Computed values

WReB₈ [P-6m2]
functional: time-dependent r2SCAN
main peak of electron energy loss by TDDFT: 26.6 eV